DFT results

Q: What does r²SCAN give for a Si DB with three C nearest neighbours near the interface of SiO₂/4H-SiC, polar faces (0.8 Å into the 4H-SiC from interface 1, the Si face, (0001), of 4H-SiC against SiO2, total charge -1, reaction: Si-H → H in one of that atom's back bonds) (remark: one path at one site in one model; the bonds that change differ from those named; the same calculation in HSE06 missed its lab check)?
A: The energy of the transition state relative to the neutral passivated site alone and an electron at the conduction edge of 4H-SiC is 3.47 eV and the energy of the final state relative to the neutral passivated site alone and an electron at the conduction edge of 4H-SiC is 3.15 eV.